Simulation summary

## diamond-cubic germanium, Cu_Ge center, at the measured lattice, charge -2, spin 1/2, about Cs symmetry, nucleus: Ge with 4 Ge at 2.44 to 2.46 Å, 6.0 Å from the atom with the most spin
PBEsol on HSE06 geometries results
remark: probably depends on the cell's size; sensitive to the k-mesh
net spin on the atom (in its Voronoi cell): 0.016 electrons

## hexagonal lanthanum(III) oxide, V_O–Si_La complex, charge 0, spin 1/2, on the O site with 4 La at a mean 2.39 Å, about Cs symmetry, nucleus: La with 7 O at 2.36 to 2.77 Å, 3.99 Å from the atom with the most spin, mean of 2 alike
DD-PBE0 on HSE06 geometries results
remark: this charge is never the stable one
net spin on the atom (in its Voronoi cell): 0.002 electrons

## ZB indium(III) phosphide, O_P–O_P complex, charge +1, spin 1/2, about Cs symmetry, nucleus: In with 1 O at 2.43 Å and 2 P at 2.62 Å, with the most spin
DD-PBE0 on HSE06 geometries results
remark: this charge is never the stable one
net spin on the atom (in its Voronoi cell): 0.312 electrons

## diamond cubic elemental silicon, Mg_i center, charge +1, spin 1/2, about Td symmetry, nucleus: Si with 4 Si at 2.35 to 2.36 Å, 9.74 Å from the atom with the most spin, mean of 12 alike
DD-PBE0 on HSE06 geometries results
remark: probably depends on the cell's size; sensitive to the k-mesh
net spin on the atom (in its Voronoi cell): 0.005 electrons

## zinc-blende gallium(III) arsenide, Si_As–Si_As complex, charge -1, spin 1/2, about C2v symmetry, nucleus: Ga with 1 Si at 2.41 Å and 3 As at 2.46 to 2.49 Å, 2.41 Å from the atom with the most spin, mean of 2 alike
DD-PBE0 on HSE06 geometries results
remark: probably depends on the cell's size
net spin on the atom (in its Voronoi cell): 0.035 electrons

## 4H-carborundum (P6_3mc, hexagonal), pair made of a C self-interstitial and a substitutional vanadium impurity at the Si site, 4H polytype, charge +2, spin 1/2, on the quasi-cubic site of Si, about Cs symmetry, nucleus: Si with 4 C at 1.87 to 1.88 Å, 3.27 Å from the atom with the most spin, mean of 2 alike
HSE06 hybrid DFT results
net spin on the atom (in its Voronoi cell): 0.010 electrons
net s spin on the atom (in its PAW sphere): 0.003 electrons
net p spin on the atom (in its PAW sphere): 0.004 electrons
net d spin on the atom (in its PAW sphere): 0.003 electrons

## m-hafnium dioxide, W_Hf–La_Hf complex, charge -1, spin 1, about C1 symmetry, nucleus: W with 7 O at 1.97 to 2.21 Å, part of the defect and with the most spin
HSE06 hybrid DFT results
net spin on the atom (in its Voronoi cell): 1.492 electrons
net s spin on the atom (in its PAW sphere): 0.070 electrons
net p spin on the atom (in its PAW sphere): 0.006 electrons
net d spin on the atom (in its PAW sphere): 1.418 electrons
net f spin on the atom (in its PAW sphere): 0.001 electrons

## cubic yttrium(III) oxide (Ia-3, cubic), Ge_Y center, charge 0, spin 1/2, on the Y site with 6 O at a mean 2.28 Å, about C3 symmetry, nucleus: Y with 6 O at 2.18 to 2.36 Å, 4.22 Å from the atom with the most spin, mean of 3 alike
PBEsol on HSE06 geometries results
remark: this charge is never the stable one
net spin on the atom (in its Voronoi cell): 0.001 electrons

## wurtzite aluminium nitride (P6_3mc, hexagonal), W_Al center, charge +2, spin 1/2, about Cs symmetry, nucleus: W with 4 N at 1.90 to 1.96 Å, part of the defect and with the most spin
HSE06 hybrid DFT results
net spin on the atom (in its Voronoi cell): 0.710 electrons
net s spin on the atom (in its PAW sphere): 0.050 electrons
net p spin on the atom (in its PAW sphere): 0.001 electrons
net d spin on the atom (in its PAW sphere): 0.676 electrons

## baddeleyite (zirconium oxide), Pd_Zr center, charge -3, spin 1/2, about C1 symmetry, nucleus: Zr with 7 O at 2.06 to 2.32 Å, 2.93 Å from the atom with the most spin
r²SCAN on HSE06 geometries results
net spin on the atom (in its Voronoi cell): -0.005 electrons

## HfZrO4 (Pc), Co on Hf's site, polar orthorhombic phase, Hf and Zr in alternate (001) planes, charge -1, spin 2, about C1 symmetry, nucleus: Zr with 7 O at 2.00 to 2.29 Å, 3.54 Å from the atom with the most spin
PBEsol on HSE06 geometries results
net spin on the atom (in its Voronoi cell): 0.010 electrons

## α-aluminium oxide (R-3c, rhombohedral), Cu_i–Zn_Al complex, charge +1, spin 1/2, about C1 symmetry, nucleus: O with 3 Al at 1.86 to 2.07 Å, 1 Cu at 1.95 Å and 1 Zn at 2.13 Å, 1.95 Å from the atom with the most spin
r²SCAN on HSE06 geometries results
net spin on the atom (in its Voronoi cell): 0.100 electrons

## hafnium orthosilicate (HfSiO4) (I4_1/amd, tetragonal), Y_Hf–Ti_Hf complex, charge 0, spin 1/2, about C1 symmetry, nucleus: Si with 4 O at 1.58 to 1.67 Å, 1.67 Å from the atom with the most spin
PBEsol on HSE06 geometries results
net spin on the atom (in its Voronoi cell): -0.003 electrons

## zinc-blende SiGe, F_i–B_Si complex, an ordered alloy, charge -1, spin 1/2, about C3v symmetry, nucleus: Si with 4 Ge at 2.39 to 2.40 Å, 5.55 Å from the atom with the most spin, mean of 3 alike
HSE06 hybrid DFT results
remark: this charge is never the stable one; probably depends on the cell's size
net spin on the atom (in its Voronoi cell): 0.024 electrons
net s spin on the atom (in its PAW sphere): 0.004 electrons
net p spin on the atom (in its PAW sphere): 0.008 electrons

## β-trisilicon tetranitride, Si_N–B_Si complex, charge +1, spin 1/2, on the N site with 3 Si at a mean 1.73 Å, about C1 symmetry, nucleus: Si with 1 N at 1.94 Å, 1 B at 2.17 Å and 2 Si at 2.21 Å, part of the defect and with the most spin
HSE06 hybrid DFT results
net spin on the atom (in its Voronoi cell): 0.347 electrons
net s spin on the atom (in its PAW sphere): 0.032 electrons
net p spin on the atom (in its PAW sphere): 0.179 electrons
net d spin on the atom (in its PAW sphere): 0.005 electrons

## zinc-blende GaP (F-43m), vacancy of Ga next to interstitial H, charge 0, spin 1, about C3v symmetry, nucleus: P with 3 Ga at 2.34 to 2.36 Å, with the most spin, mean of 3 alike
PBEsol on HSE06 geometries results
net spin on the atom (in its Voronoi cell): 0.334 electrons